{"formula": "a-In-Zn-O (cation ratio In:Zn = 1:5)", "case": "Zn atom (bonded to 4 O; 3.18 Å from the defect) at interstitial H (charge +1; as a hydroxyl; nearest metals Zn at 2.3 Å, Zn at 2.4 Å, Zn at 2.6 Å, Zn at 2.7 Å and Zn at 2.8 Å)", "xc": "LAK on r²SCAN geometries", "remark": "such values missed their lab check; a learned potential made the glass; includes a lasting rearrangement of the glass; the sign means little, as η is near 1", "electric quadrupole interaction constant C_Q(⁶⁷Zn) [MHz]": 15.5}
{"formula": "adsorbate-free Ir (111) facet", "case": "N atom (bonded to 2 C and Si; one of 2 alike) of intact adsorbed SiH2(NEt2)2, coverage 0.63 × 10¹⁴ cm⁻²", "xc": "PBEsol ΔSCF on r²SCAN+rVV10 geometries", "remark": "not checked against measurements; at best metastable, as a reacted form is lower", "core-level N 1s binding-energy shift (relative to N bonded to 2 C and Si in gaseous SiH2(NEt2)2, after adding the adsorbate-free surface's work function) [eV]": 0.03}
{"formula": "a-Ga-Zn-O (cation ratio Ga:Zn = 1:2)", "case": "Ga atom (bonded to 4 O at 1.82 to 1.92 Å), melt-quench model no. 3, without defects", "xc": "r2SCAN", "remark": "such values missed their lab check; a learned potential made the glass", "⁷¹Ga quadrupolar coupling constant C_Q [MHz]": 21.5, "η (EFG)": 0.17}
{"formula": "bixbyite indium(III) oxide", "case": "Mg-Mo pair (Mg_In–Mo_In), charge +1, spin 1/2, on the In site with 6 O at a mean 2.18 Å and the In site with 6 O at a mean 2.19 Å, about C1 symmetry, nucleus: In with 6 O at 2.11 to 2.43 Å, 3.41 Å from the atom with the most spin", "xc": "DD-PBE0 on HSE06 geometries", "remark": "the isotropic part lacks core polarization", "isotropic part of the ¹¹⁵In hyperfine interaction [MHz]": 36.6, "axial hyperfine parameter b for indium-115 (with A∥ = a + 2b) [MHz]": 0.58}
{"formula": "bare CaO(100)", "case": "reaction CaCl2(py)* + 2 H* (on O) → Ca vacancy holding 2 H + CaCl2(py)(g) (py = pyridine) at a top Ca atom (originally bonded to 5 O), 1.37 nm² cell", "xc": "r²SCAN+rVV10", "remark": "not checked against measurements; a state may be metastable", "desorption energy of the volatile etch product [eV]": 4.22}
{"formula": "intact Si–O bond near the interface between SiO2 and Si(001)", "case": "0.7 Å into the amorphous SiO2 from interface 1, total charge 0, reaction: among the atoms of Si-O + HF, a step that breaks F-H and forms Si-F and O-H", "xc": "r²SCAN+rVV10", "remark": "one path at one site in one model; not checked against measurements", "final-state energy relative to the isolated neutral site and gas-phase HF [eV]": 0.34}
{"formula": "freestanding ZrO2 membrane with (101) faces and 6 cation layers, derived from the tetragonal P42/nmc polymorph", "case": "Nd in the cation layer nearest the surface, 2 Nd-for-Zr substitution and 1 missing O per 45 Å² cell, nothing adsorbed, axes of the 3.6 × 3.6 × 5.2 Å cell", "xc": "r²SCAN+rVV10", "remark": "not checked against measurements; the k-mesh can miss a band edge; 4f levels left out", "ionisation energy at the face closer to the dopants [eV]": 6.81, "ionization energy at the surface far from the dopants [eV]": 7.06, "dopant-side electron affinity [eV]": 2.63, "surface electron affinity on the side of the slab furthest from the dopant atoms [eV]": 2.89, "calculated E_g (counting any surface states) [eV]": 4.2}
{"formula": "SiCl3N(CH3)2_ad → N(CH3)2_ad + SiCl3_ad on NiSi(010) (Ni/Si-term., b < a < c)", "xc": "harmonic transition-state theory on rev-vdW-DF2", "remark": "this method missed its lab check on barriers; a lower path, on which other bonds change too, may exist; only an estimate, as no saddle converged", "decadic logarithm of the forward rate coefficient in s⁻¹ at 200 °C": 8.2, "decadic logarithm of the forward rate coefficient in s⁻¹ at 300 °C": 8.7, "decadic logarithm of the forward rate coefficient in s⁻¹ at 400 °C": 9.1, "log10 of the backward rate constant in site⁻¹ s⁻¹ at 300 °C and unit coverages": 0.3, "base-10 logarithm of the reactive sticking coefficient at 300 °C": -3.2}
{"formula": "a-InGaZnO4 terminated by OH at an areal density of 6.9 nm⁻²", "case": "band of the bend of OH bonded to Ga and In (the higher in wavenumber of 2 such; one mode per cell) at the reacting site before the step O-SiH3* + H2O → O-SiH2(OH)* + H2 (earlier: SiH3(NiPr2) binds at O-H and loses NiPr2 as HNiPr2), 1.2 nm² surface cell", "xc": "r²SCAN+rVV10", "remark": "not checked against measurements; one small patch, and a learned potential made the glass", "IR intensity per cell with the field normal to the surface [km/mol]": 7.0}
{"formula": "an extra Zn atom in amorphous Ru50Ta50", "case": "relaxed from the largest voids, mean over sites", "xc": "RPBE on r²SCAN geometries", "remark": "the same calculation in r2SCAN missed its lab check; a learned potential made the glass; some hops end in hardly any well; single hops understate the barrier to diffusion", "smallest single-jump activation barrier [eV]": 1.13}
{"formula": "perovskite SrHfO3 with 2 N for O and 1 O vacancy in 8 formula units", "case": "lowest arrangement found, stress-free, space group P1, pseudocubic axes a ≤ b ≤ c", "xc": "LDA", "remark": "the same calculation in r2SCAN+rVV10 missed its lab check", "soft-mode wavenumber along a [cm-1]": 250}
{"formula": "O vacancy near the interface of SiO2 on the (0001) and (000-1) faces of 4H-SiC", "case": "1.2 Å into the amorphous SiO2 from interface 2, the C face, (000-1), of 4H-SiC against SiO2, total charge 0, reaction: among the atoms of Si-Si + H2, a step that breaks H-H and forms Si-H and Si-H", "xc": "r²SCAN+rVV10", "remark": "one path at one site in one model; a more direct path may be much lower; not checked against measurements", "ΔE_TS vs. neutral site + H2(g) [eV]": 0.71}
{"formula": "dissociation of [TeO(C2H4NO2)(OH)4]⁻ into [TeO2(C2H4NO2)(OH)3]²⁻ and H⁺ in water", "case": "ligand, in any protonation state: glycinate", "xc": "LC-ωPBE-D3(BJ)/SMD//B3LYP-D4 with no outer waters and a literature proton hydration energy", "remark": "the same calculation in ωB97M-V/SMD missed its lab check; the method's mean absolute error on like measurements is 4.1 log units", "ionisation constant pKa at 25 °C": 14.4}
{"formula": "gallium nitride", "case": "Mn-P pair (Mn_Ga–P_N), lowest-energy configuration for each charge state", "xc": "HSE06", "remark": "not checked against measurements", "hydrostatic strain-induced shift in formation energy for charge state q = +1 at ΔV/V = -1.5%, with E_F at the valence band maximum [meV]": 237, "hydrostatic strain-induced shift in formation energy for charge state q = +1 at ΔV/V = +1.5%, with E_F at the valence band maximum [meV]": -232, "ΔE_form (-2% biaxial strain, (001) plane, q = +1, E_F at VBM) [meV]": 681, "ΔE_form (+2% biaxial strain, (001) plane, q = +1, E_F at VBM) [meV]": -520, "change in defect formation energy at -1% strain under uniaxial stress along [100] for charge state +1, most favorable orientation, Fermi level at the VBM [meV]": 111, "change in defect formation energy at +1% strain under uniaxial stress along [100] for charge state +1, most favorable orientation, Fermi level at the VBM [meV]": -124}
{"formula": "AlBr2 adsorbed on Al-terminated D023-ZrAl3(110)", "xc": "RPBE//rev-vdW-DF2", "remark": "the same calculation in rev-vdW-DF2 missed its lab check", "formation energy relative to Al(s), HBr(g) and H2(g) [eV]": -2.95}
{"formula": "ordered GeSe0.25S0.75", "sg": "P-1", "case": "Ru substitutional on Ge (Ru_Ge), chemically ordered alloy, 2i position bonded to 3 sulfur atoms at 2.44 Å on average, referenced to the pure elemental phases", "xc": "r²SCAN+rVV10 with HSE06 band edges", "remark": "not checked against measurements", "formation energy ΔE_f with the Fermi level at the center of the bandgap [eV]": 0.57, "ground-state defect charge for E_F − E_V = E_g/2 [e]": 0.00}
{"formula": "β-ZrF4(100) carrying one extra ZrF4 formula unit", "case": "added Zr atom (originally bonded to 6 F) carrying 1 HCOO (the surface has 1 F fewer), 1.54 nm² supercell", "xc": "r²SCAN+rVV10", "QTAIM charge of the Zr atom [e]": 2.86, "summed ligand Bader charge [e]": -0.64, "Δz(Zr), outward positive [angstrom]": -0.06, "shortest Zr–surface bond length [angstrom]": 2.00, "residual coordination number of the Zr atom to the surface": 4}
{"formula": "HfO2(-111) (monoclinic, hydroxylated, terminal OH 2.3/nm², bridging OH 2.3/nm²)", "case": "those unreacted O-H bonds that were held in place (1 per cell) around the step (O)2HfCl2* + H2O → (O)2HfCl(OH)* + HCl (earlier: HfCl4 binds at O-H and loses Cl as HCl, then the grafted group loses Cl as HCl to another O-H), 1.3 nm² surface cell", "xc": "finite-field PBEsol", "remark": "not checked against measurements; each bond is taken as a local mode", "total IR intensity of their stretching modes before the reaction step (electric field normal to the surface) [km/mol]": 11}
{"formula": "CuBr(110)", "case": "reaction Cu(PMe3)* + PMe3(g) → Cu(PMe3)2* at a top Cu atom (originally bonded to 3 Br), 1.78 nm² supercell", "xc": "rev-vdW-DF2//r²SCAN+rVV10", "remark": "not checked against measurements; a state may be metastable; the whole slab distorted, so it may not be the real surface", "reaction energy of the ligand's uptake [eV]": -1.05}
{"formula": "zirconium disilicide", "sg": "Cmcm", "case": "self-supporting film (orientation (001), thickness 0.55 nm), 3-layer slab at 300 K, current in the [100] direction", "xc": "PBEsol + non-self-consistent spin-orbit coupling on rescaled r²SCAN geometries", "remark": "not checked against measurements", "Sharvin conductance per width G_Sh/W at a Fermi-level offset of -0.2 eV [G₀/nm]": 4.74, "Sharvin conductance per width G_Sh/W at a Fermi-level offset of -0.1 eV [G₀/nm]": 4.96, "Sharvin conductance per width G_Sh/W at a Fermi-level offset of +0.1 eV [G₀/nm]": 5.25, "Sharvin conductance per width G_Sh/W at a Fermi-level offset of +0.2 eV [G₀/nm]": 4.67}
{"formula": "oxidation of the Ge-Ge bond in the GeH(GeH3)(OH)-GeH3 cluster (a model for germanium) by CH3C(O)OOH in the presence of HF in aqueous medium", "case": "microsolvated by 3 additional waters, 1 M etchant with its components preassociated, oxidation via a stepwise route", "xc": "ωB97M-V/C-PCM//B3LYP-D4", "remark": "this method missed its lab check; the change with temperature is unreliable; B3LYP-D4 and ωB97M-V disagree, so the saddle may be misplaced; probably too high, as this functional overestimates saddles with a long O-O bond; ωB97M-V's barriers for Ge and SiGe are far above those from measured etch rates", "log10 of the pseudo-first-order Eyring rate constant per bond in s⁻¹ at 80 °C and 1 mol/L preassociated etchant": -6.3}
{"formula": "aluminum", "sg": "Fm-3m", "case": "I interstitial (I_i), kick-out geometry (lowest energy), I in the Al site with the ejected Al nearby, 13 Al neighbours of I, host Al moved off lattice positions", "xc": "r2SCAN", "closest I-Al contact [angstrom]": 2.94, "I–vacancy distance (vacancy on the nearest ideal Al site) [angstrom]": 0.01}
{"formula": "the reaction SiH2I2* → SiH2I* + I* on Si-terminated TaSi2(10-12) precovered with 6.5 I per nm²", "case": "1.53 nm² cell", "xc": "harmonic transition-state theory on rev-vdW-DF2", "remark": "this method missed its lab check on clean surfaces' barriers; the surface itself rearranges; an adsorbed state may be short-lived; it may split as it lands; the barrier may be far too high, as the path may not begin at the reactant's lowest pose; the layer rearranges into a higher form than its reference, and a lower one may exist; the search may have missed a lower arrangement of the layer", "decadic logarithm of the forward rate coefficient in s⁻¹ at 200 °C": -11.8, "decadic logarithm of the forward rate coefficient in s⁻¹ at 300 °C": -7.6, "decadic logarithm of the forward rate coefficient in s⁻¹ at 400 °C": -4.7}
{"formula": "O vacancy close to the o-HfO2(100)/a-SiO2 heterointerface", "case": "within a-SiO2, 1.9 Å beyond interface 1, first shell of 2 Si", "xc": "HISS", "remark": "one site in one model; shallow levels aren't counted; the defect moves or rebonds away from this site", "stable charge state with the Fermi level at the VBM of orthorhombic HfO2 [e]": 2, "preferred charge state with E_F at the bottom of the conduction band of orthorhombic HfO2 [e]": 0.00}